Formula  Case  Method  Ge(central)–O(leaving) Wiberg index  IAO charge on the central Ge atom [e]  Charge of the departing O atom in the intrinsic atomic orbital basis [e]
second intermediate in the aqueous cleavage of the Ge-O bond of Ge(OH)F2-OSiH3 (a cluster model of SiGe's oxide) by H3PO4  3 further explicit waters, etchant at 1 mol/L, associative path; at this point: adduct  ωB97M-V/SMD//B3LYP-D4  0.55  1.78  -0.96